Computed values

| Formula | System | Method | Remark | Cu 2p3/2 BE (vs. E_F, one-point calibration to experiment) [eV] | Cu 2p3/2 relative binding energy (substrate line set to zero) [eV] | Cu 2p3/2 initial-state shift vs. the substrate line [eV] | Core-hole screening contribution to the Cu 2p3/2 BE shift relative to the substrate signal [eV] |
|---|---|---|---|---|---|---|---|
| pristine Cu(111) | surface Cu atom (bonded to 9 Cu, and to Sn of the adsorbate; level with the adsorbate-free surface's top heavy atom; one of 2 alike) beside reacted SnCl4 (split into Cl2Sn (on Cu) and 2 × Cl (on Cu)), coverage = 1.14/nm2 | r2SCAN ΔSCF on r2SCAN+rVV10 geometries | its lab check passed, but had no case like this; other products may be lower | 932.90 | 0.10 | 0.03 | 0.07 |